Within transition-state theory on rev-vdW-DF2//r²SCAN+rVV10, the reaction N-AlCl2* + NH3 → N-AlCl(NH2)* + HCl (co-reactant's ligand exchange; following N-H* + AlCl3 → N-AlCl2* + HCl; the grafted Al is bonded to one N and two NH2 of the surface) on AlN(10-10), with one NH2 on each top Al and one H on each top N (0.93 nm² cell) (remark: r2SCAN+rVV10 missed its lab check on barriers; a higher saddle may lie on the way; the products lie above the transition state) is found to have a log10 of the rate constant in s⁻¹ from the adsorbed state at 300 °C of 4.6 and a log10 of the rate constant in s⁻¹ from the adsorbed state at 400 °C of 5.6.
The reaction Cl* + H* → HCl(g) (recombinative desorption) at the two atoms of one dimer (Ge-Cl and Ge-H) on otherwise H-covered Ge(001)-2×1 at ε∥ = −1.5% (2.48 nm² surface cell) was studied in transition-state theory on HSE06-D3(BJ)//r²SCAN+rVV10 (remark: r2SCAN+rVV10 missed its lab check on barriers; the products lie above the transition state), where its log10(k/s⁻¹) at 300 °C equals -2.1, its log10(k/s⁻¹) at 400 °C equals 0.2 and its log10(k/s⁻¹) at 500 °C equals 1.9.
The reaction O-H* + MoO2Cl2 → O-MoO2Cl* + HCl (first ligand exchange) on Si0.5Ge0.5(100), with OH on each dimer's Si and H on its Ge, on alternate sides of the row (1.22 nm² cell) was studied in transition-state theory on HSE06-D3(BJ)//r²SCAN+rVV10 (remark: r2SCAN+rVV10 missed its lab check on barriers; one random arrangement of the alloy), where its log10 of the rate constant in s⁻¹ from the adsorbed state at 400 °C equals 8.6.
The reaction P(SiH3)3(g) → P(SiH3)2* + SiH3* (dissociative adsorption) at two bonded surface atoms (bare Si and bare Si) on otherwise H-saturated Si(110) (1.25 nm² surface cell) was studied in transition-state theory on rev-vdW-DF2//r²SCAN+rVV10 (remark: r2SCAN+rVV10 missed its lab check on barriers), where its log10 of the rate constant in s⁻¹ from the adsorbed state at 400 °C equals 11.9, its log10 of the rate constant in s⁻¹ from the adsorbed state at 600 °C equals 12.1, its log10 of the rate constant in s⁻¹ from the adsorbed state at 800 °C equals 12.2 and its log10 of the rate constant in s⁻¹ from the adsorbed state at 1000 °C equals 12.3.
Within transition-state theory on rev-vdW-DF2//r²SCAN+rVV10, the reaction SiMe3* → SiMe2* + Me* (further dissociation; following SiMe3(NMe2) → SiMe3* + NMe2*; the grafted Si is bonded to one Pt of the surface) on bare Pt(111) (1.07 nm² cell) (remark: not checked against measurements; its electronic state is in doubt) is found to have a log10 k (s⁻¹) for barrier crossing from the initial state of the path, 100 °C of 5.2, a log10 k (s⁻¹) for barrier crossing from the initial state of the path, 200 °C of 6.7, a log10 k (s⁻¹) for barrier crossing from the initial state of the path, 300 °C of 7.7 and a log10 k (s⁻¹) for barrier crossing from the initial state of the path, 400 °C of 8.5.
Within transition-state theory on r²SCAN+rVV10, the reaction CH3* + H* → CH4(g) (recombinative desorption) at two neighbouring top atoms (In-CH3 and Ga-H) on GaN(0001) with H background coverage around the reaction site (θ_H = 0.75 ML, cell area 1.05 nm²) (remark: this method missed its lab check on barriers) is found to have a log10(k/s⁻¹) at 700 °C of -0.3, a log10(k/s⁻¹) at 900 °C of 1.9 and a log10(k/s⁻¹) at 1100 °C of 3.5.
Within transition-state theory on rev-vdW-DF2//r²SCAN+rVV10, the reaction SiHCl3(g) → SiHCl2* + Cl* (dissociative adsorption) at the two atoms of one dimer (bare Ge and bare Ge) on hydrogen-covered Si$_{0.75}$Ge$_{0.25}$ (001) surface with 2×1 periodicity, apart from the reaction site, with in-plane lattice constrained to silicon (ε = −1.0%) (2.36 nm² surface cell) (remark: r2SCAN+rVV10 missed its lab check on barriers; one random arrangement of the alloy) is found to have a log10 of the rate constant in s⁻¹ from the adsorbed state at 800 °C of 9.6 and a log10 of the rate constant in s⁻¹ from the adsorbed state at 1000 °C of 9.9.
Within transition-state theory on RPBE//r²SCAN+rVV10, the reaction MoO2Cl2 → MoO2Cl* + Cl* (dissociative adsorption) on clean GaN(10$\bar{1}$0) (0.99 nm² surface cell) (remark: r2SCAN+rVV10 missed its lab check on barriers; a higher saddle may lie on the way; the saddle covers only a later part of the step; the saddle may be that of another motion) is found to have a log10 k (s⁻¹) for barrier crossing from the initial state of the path, 100 °C of 4.9, a log10 k (s⁻¹) for barrier crossing from the initial state of the path, 200 °C of 6.5, a log10 k (s⁻¹) for barrier crossing from the initial state of the path, 300 °C of 7.5 and a log10 k (s⁻¹) for barrier crossing from the initial state of the path, 400 °C of 8.2.
The reaction O-H* + AlMe2Cl → O-AlMeCl* + CH4 (first ligand exchange) on hydroxylated α-Al$_{2}$O$_{3}$(0001) surface (15.3 bridging OH nm⁻²) (1.37 nm² surface cell) was studied in transition-state theory on r²SCAN+rVV10 (remark: this method missed its lab check on barriers), where its log10 of the rate constant in s⁻¹ from the adsorbed state at 100 °C equals 5.5, its log10 of the rate constant in s⁻¹ from the adsorbed state at 200 °C equals 7.0, its log10 of the rate constant in s⁻¹ from the adsorbed state at 300 °C equals 8.0 and its log10 of the rate constant in s⁻¹ from the adsorbed state at 400 °C equals 8.7.
Within transition-state theory on RPBE//r²SCAN+rVV10, the reaction CH3* + H* → CH2* + H2(g) (elimination from an adsorbed fragment; the group's H leaves with the other site's H) at two neighbouring top atoms (C-CH3 and C-H) on 4H-SiC(000$\bar{1}$) slab with the remaining surface sites capped by H atoms (0.98 nm² supercell) (remark: not checked against measurements) is found to have a log10 of the barrier-crossing rate constant (k in s⁻¹) at 1100 °C of 1.5, a log10 of the barrier-crossing rate constant (k in s⁻¹) at 1350 °C of 3.7 and a log10 of the barrier-crossing rate constant (k in s⁻¹) at 1600 °C of 5.3.
Within transition-state theory on RPBE//r²SCAN+rVV10, the etch step *MoOF + *F → MoOF2(g) (the Mo is an adatom, and takes F from the terrace) on Mo(110) with a terrace F coverage of 3.6 nm⁻² (1.12 nm² surface cell) (remark: not checked against measurements; a higher saddle may lie on the way; a lower path may exist; the products lie above the transition state) is found to have a log10(k/s⁻¹) for barrier crossing at 25 °C of 0.7, a log10(k/s⁻¹) for barrier crossing at 250 °C of 5.8 and a log10(k/s⁻¹) for barrier crossing at 600 °C of 8.5.
Within transition-state theory on ωB97M-V//r²SCAN+rVV10 with a CCSD(T) cluster correction, the reaction N-H* + SiH3(NSi2H6) → N-SiH2(NSi2H6)* + H2 (first ligand exchange) on β-Si$_{3}$N$_{4}$(0001) with mixed NH$_{2}$ (6.0 per nm²) and NH (6.0 per nm²) termination (1.50 nm² surface cell) (remark: r2SCAN+rVV10 missed its lab check on barriers) is found to have a log10 of the rate constant in s⁻¹ from the adsorbed state at 300 °C of -1.1 and a log10 of the rate constant in s⁻¹ from the adsorbed state at 400 °C of 0.6.
Within transition-state theory on RPBE//r²SCAN+rVV10, the reaction Cl* + SiMe3* → SiMe3Cl (ligand's removal by a reducing agent's fragment; following SiMe3Cl → SiMe3* + Cl*; the grafted Si is bonded to three Co of the surface) on bare Co(0001) surface (0.84 nm² surface cell) (remark: not checked against measurements; the products lie above the transition state) is found to have a log10(k/s⁻¹) at 100 °C of -3.8, a log10(k/s⁻¹) at 200 °C of -0.3, a log10(k/s⁻¹) at 300 °C of 1.9 and a log10(k/s⁻¹) at 400 °C of 3.5.
The reaction O-WF5* + SiH4 → O-WHF4* + SiH3F (ligand swap with a co-reactant; following O-H* + WF6 → O-WF5* + HF; the grafted W is bonded to one O of the surface) on alpha-cristobalite SiO$_{2}$ (101) surface, single silanol coverage 4.9 /nm² (1.63 nm² surface cell) was studied in transition-state theory on ωB97M-V//r²SCAN+rVV10 (remark: not checked against measurements), where its log10 of the rate constant in s⁻¹ from the adsorbed state at 300 °C equals 0.7 and its log10 of the rate constant in s⁻¹ from the adsorbed state at 400 °C equals 2.2.
Within transition-state theory on rev-vdW-DF2//r²SCAN+rVV10, the reaction Mg(C5H5)2(g) + H* → MgC5H5* + C5H6(g) (exchange with a surface group; the molecule's C atom bonds to the surface group's H atom, and the rest of the molecule stays on the surface) at a surface N atom on hydrogen-covered In$_{0.25}$Ga$_{0.75}$N(000$\bar{1}$) (θ_H = 0.75 ML, cell area 1.11 nm²) (remark: not checked against measurements; a higher saddle may lie on the way; a lower path may exist; one random arrangement of the alloy) is found to have a log10 of the rate constant in s⁻¹ from the adsorbed state at 700 °C of 2.1, a log10 of the rate constant in s⁻¹ from the adsorbed state at 900 °C of 4.0 and a log10 of the rate constant in s⁻¹ from the adsorbed state at 1100 °C of 5.4.
The reaction N-H* + MoO2Cl2 → N-MoO2Cl* + HCl (first ligand exchange) on aminated monoclinic HfO2(001), with 3.8 bridging NH2 and 3.8 bridging OH per nm² (1.06 nm² surface cell) was studied in transition-state theory on HSE06-D3(BJ)//r²SCAN+rVV10 (remark: r2SCAN+rVV10 missed its lab check on barriers; a higher saddle may lie on the way; a lower path may exist; the products lie above the transition state), where its log10 of the rate constant in s⁻¹ from the adsorbed state at 100 °C equals -6.8, its log10 of the rate constant in s⁻¹ from the adsorbed state at 200 °C equals -2.5, its log10 of the rate constant in s⁻¹ from the adsorbed state at 300 °C equals 0.3 and its log10 of the rate constant in s⁻¹ from the adsorbed state at 400 °C equals 2.3.
Within transition-state theory on RPBE//r²SCAN+rVV10, the reaction Ga (second layer) + Ge (top layer) → Ga (top layer) + Ge (second layer) (direct exchange between the top two layers; the two bonded atoms swap places directly, with no adatom or vacancy to help) on clean Si(001)-2×1, with its top layer of Ge (2.36 nm² cell) (remark: not checked against measurements) is found to have a log10 of the rate constant in s⁻¹ from an intermediate at 400 °C of 8.4, a log10 of the rate constant in s⁻¹ from an intermediate at 600 °C of 9.6, a log10 of the rate constant in s⁻¹ from an intermediate at 800 °C of 10.3 and a log10 of the rate constant in s⁻¹ from an intermediate at 1000 °C of 10.8.
The reaction WF5* → WF4* + F* (further dissociation; following WF6 → WF5* + F*; the grafted W is bonded to four W of the surface) on bare W(110) (1.13 nm² cell) was studied in transition-state theory on rev-vdW-DF2//r²SCAN+rVV10 (remark: not checked against measurements), where its log10(k/s⁻¹) at 100 °C equals 8.9, its log10(k/s⁻¹) at 200 °C equals 9.6, its log10(k/s⁻¹) at 300 °C equals 10.0 and its log10(k/s⁻¹) at 400 °C equals 10.3.
The reaction O-In(NMe2)2* + H2O → O-In(NMe2)(OH)* + HNMe2 (co-reactant's ligand exchange; following O-H* + In(NMe2)3 → O-In(NMe2)2* + HNMe2; the grafted In is bonded to one O and one OH of the surface) on amorphous InGaZnO$_{4}$ with a surface OH concentration of 6.9 per nm² (1.16 nm² surface cell) was studied in transition-state theory on rev-vdW-DF2//r²SCAN+rVV10 (remark: r2SCAN+rVV10 missed its lab check on barriers; a barrierless path may exist; one patch of a glass that a learned potential made; the products lie above the transition state), where its log10 of the rate constant in s⁻¹ from the adsorbed state at 100 °C equals 9.6, its log10 of the rate constant in s⁻¹ from the adsorbed state at 200 °C equals 10.3, its log10 of the rate constant in s⁻¹ from the adsorbed state at 300 °C equals 10.7 and its log10 of the rate constant in s⁻¹ from the adsorbed state at 400 °C equals 11.0.
Within transition-state theory on RPBE//r²SCAN+rVV10, the reaction Mg (adatom) + Ga (top layer) → Mg (top layer) + Ga (adatom) (an adatom's exchange into the top layer) on clean (110) face of GaP (1.25 nm² surface cell) (remark: not checked against measurements) is found to have a log10(k/s⁻¹) at 400 °C of 6.0, a log10(k/s⁻¹) at 550 °C of 7.4 and a log10(k/s⁻¹) at 700 °C of 8.3.
Within transition-state theory on r²SCAN+rVV10, the ligand transfer O* + SOCl2 → O-SOCl* + Cl*, which hands Cl to a top Ti atom (originally bonded to 5 O) on bare rutile TiO2(110) (1.15 nm² cell) (remark: not checked against measurements; sensitive to the slab's thickness) is found to have a log10 of the rate constant (s⁻¹) from the adsorbed state at 150 °C of 9.5, a log10 of the rate constant (s⁻¹) from the adsorbed state at 250 °C of 10.0 and a log10 of the rate constant (s⁻¹) from the adsorbed state at 350 °C of 10.3.